DFT results

| compound | space group | theory | net magnetic moment [μB per atom] |
|---|---|---|---|
| Lu2BeO4 | Fddd | r2SCAN | 0.00 |
| NaLiAuSb | Pmmn | r2SCAN+rVV10 | 0.00 |
| Mg4Zr5Zn | P4mm | r2SCAN | 0.02 |
| Pb(PF6)F | P-1 | LDA | 0.00 |